DFT results

- (11-20) YPd2ZnGa2 surface (P-3m1), 8.5 Å film: HSE06 hybrid DFT (remark: doubtful: it includes the strain energy of another functional's geometry) surface energy σ 1.28 J/m^2
- TiRuTaVO8 (Imm2): GGA-PBEsol calculated electronic band gap 0.00 eV
- C54-titanium disilicide, Rh_{Ti}, 25% Rh: GGA-PBEsol DOS within ~0.4 eV of E_F 0.388 states/eV per atom
- 1T-titanium(IV) selenide, Y_{Ti}, 1 in 9: HSEsol DOS within ~0.4 eV of E_F 0.143 states/eV per atom
- CaPdRuGe2 (I-4m2), Pt_{Pd}, 1 in 5: BLYP (remark: doubtful: it includes the strain energy of another functional's geometry) ΔE_sub -0.27 eV
- BaCu2P2 (I4/mmm): HSE06 hybrid DFT (remark: doubtful: it includes the strain energy of another functional's geometry) E_f -0.54 eV per atom
- (001) KGaSe2 surface (C2/c), 21.4 Å film: GGA-PBEsol surface energy σ 0.35 J/m^2
- CaPdAu (C2/m), Cu_{Au}, 1 in 12: r2SCAN meta-GGA DOS within ~0.4 eV of E_F 0.336 states/eV per atom
- BaScAu (P4/nmm): rev-vdW-DF2 DOS within ~0.2 eV of E_F 1.520 states/eV per atom
- Al2Cu, film, in (010) orientation,, about 8 Å thick ({110} on the underlying cubic axes), with Ni for the outermost Cu: HISS+SOC calculated electronic band gap 0.00 eV
- Ti2CoAl (R3m): HSE06 hybrid DFT net magnetization 0.41 μ_B/atom
- HfTiNbMn3 (I4/mmm): PBEsol+DMFT largest lasting magnetic moment of any d shell in the paramagnetic regime 1.359 μ_B, highest instantaneous on-site magnetic moment of the d electrons 2.373 μ_B, quasiparticle mass enhancement 1/Z 1.876
- Ni10Ag2ZnSb3 (Pmm2), close pair: r2SCAN meta-GGA minimum Ag–Ag separation 2.744 Å
- CoB2O4 (C2/c), Ga substituting for Co, 12.5% Ga: r2SCAN meta-GGA (remark: not the ground state) net spin magnetic moment per cell 20 μ_B, largest on-site spin moment 2.626 μ_B
- (101) Ba3Lu2O6 surface (I4/mmm), 8.4 Å film: r2SCAN+rVV10 ionisation energy 4.26 eV
- Mn14FeCo (P4/mmm), Ti_{Mn} (site 1 of 5), 1 in 28: r2SCAN meta-GGA (remark: doubtful) ΔE_sub 0.98 eV
- (110) Zr5TaZn4 surface (P4/mmm), 9.4 Å film: HISS (remark: doubtful: it includes the strain energy of another functional's geometry) surface energy σ 1.99 J/m^2
- SrPdMnGe2 (I-4m2): GGA-PBEsol E_f -0.52 eV per atom
- RbKAlF5 (Pmmm), neutral V_{Al}, 32-atom cell, from the pure elements: DFT-LDA (remark: doubtful: it includes the strain energy of another functional's geometry) E_form 17.96 eV
- Zr2GaC (R3m), In_{Ga}, 1 in 7: BEEF-vdW ΔE_sub 0.29 eV
- LaYBi2 (R-3m): DFT-LDA DOS within ~0.2 eV of E_F 0.164 states/eV per atom, average band velocity magnitude at E_F 5.733 10⁵ m/s, VRH shear modulus G 33.19 GPa, E_Hill 84.27 GPa, elastic tensor component C11 103.5 GPa, elastic tensor component C12 31.71 GPa
- BaCa2P2 (P-3m1): HSE06 hybrid DFT calculated electronic band gap 2.18 eV
- Pd5Au4Ag2 (P-1): GGA-PBEsol volume per atom 15.7 Å^3/atom
- (11-20) HgZn3S4 surface (P3m1), 7.7 Å film: HSE06 hybrid DFT EA 3.78 eV